{"compound": "Nb₂Ir₂GaAs", "space_group": "P-4m2, #115", "method": "r2SCAN", "density [g/cm³]": 11.03, "cohesive energy [eV/atom]": 6.17}
{"compound": "Gd2MgGa2", "space_group": "P4/mbm", "method": "r2SCAN", "volume [Å³/atom]": 24}